Calculated properties

* Zn3S2Se (space group R3m), (11-20) surface, 7.7 Å film: DFT-PBEsol γ_surf 0.42 J/m²